Simulation summary

We ran r2SCAN+rVV10 on Ni2Pd3Te5Se5 (Cm) and found that its magnetic moment is 0.00 μB per atom. When Al2 Cl8 Ga2 Hg1 S16 Zn13 (P-4) is calculated with r2SCAN+rVV10, the magnetic moment is 0.00 μB per atom. When Bi1 O1 (C2/m) is calculated with r2SCAN+rVV10, the magnetic moment is 0.00 μB per atom. When Ga1 Mn1 O3 (P-1) is calculated with r2SCAN, the magnetic moment is 0.00 μB per atom. We ran r2SCAN on Ba1 Ge2 Sr1 (Pmmn) and found that its magnetic moment is 0.00 μB per atom. We ran r2SCAN on B24 Ba70 O72 P23 Rb3 (P-3m1) and found that its magnetic moment is 0.00 μB per atom. When Pr2Te3O12 (P-3m1) is calculated with r2SCAN (remark: 4f moments left out), the magnetic moment is 0.00 μB per atom. When Ni1 O6 V2 (Pbam) is calculated with r2SCAN+U (remark: the magnetic order is undecided), the magnetic moment is 0.22 μB per atom. We ran r2SCAN on Cu2 Ge1 S2 Se2 Zn1 (Pmn2<sub>1</sub>) and found that its magnetic moment is 0.00 μB per atom. We ran r2SCAN on Ge23 Nb25 Ti24 (Pm) and found that its magnetic moment is 0.00 μB per atom. When Mg7Ni3O10 (Fdd2) is calculated with r2SCAN, the magnetic moment is 0.10 μB per atom. When Al1 Ge1 W1 (Fdd2) is calculated with r2SCAN, the magnetic moment is 0.00 μB per atom.